Calculated properties

Formula, Space group, Case, Method, Median of the optical transition energies [eV]
Sr3BaO8, Pmm2, +2.25% shear strain between [001] and [100], TASK, 11.73
CuNbO3, P21/c, -, r²SCAN, 3.352
Ca3PSb, Pmmn, on the lattice of Sr3PSb, PBEsol, 2.766
HfZrSe6, Pm, -, r2SCAN+D3(BJ), 4.354
CoPS, Pmn21, -, HSE06+BSE, 3.930
CS2, Cmce, -2.4% biaxial strain in the (001) plane, HLE16, 4.304
ZrHfLa4O10, Amm2, -, PBEsol, 8.330
Rb2TeO2F4, I4/m, -, r²SCAN, 12.79